{"compound": "Zr3Cl2F4", "system": "ultrathin sheet", "method": "PET-MAD-S 1.6+D3(BJ) (machine-learned potential)", "remark": "doubtful: the cell and its end members may not have kept one structure", "energy of mixing from ZrCl2 and ZrF2 as such sheets [meV/atom]": -44.54}
{"compound": "Zr3Cl4F2", "system": "ultrathin sheet", "method": "LDA", "remark": "doubtful: it includes the strain energy of another functional's geometry", "energy of mixing from ZrCl2 and ZrF2 as such sheets [meV/atom]": 3.324}